First-principles data

* 4H-silicon carbide in P6$_3$mc, neutral Co interstitial defect, 72-atom supercell: HSE06 calculated energy gap between occupied and unoccupied states 1.531 eV, net μ$_{spin}$ per cell 1 μ_B, maximum spin magnetic moment on a single atom 0.844 μ_B
* Lu$_2$AlGaC$_2$ in Pm: PET-MAD-S 1.6 (machine-learned potential) mean atomic volume 15.0 Å3/atom
* PbSn$_2$S$_2$Se(110) in Cmc2$_1$, film 11.3 angstroms in thickness: r2SCAN (remark: doubtful: the cell's symmetry or starting geometry may have kept it from a lower structure) ionisation energy 4.85 eV
* PdAu(100) in Pmma, film 9.3 angstroms in thickness: HSE06 electronic density of states near the Fermi level (within about 0.2 eV) 0.431 states/eV per atom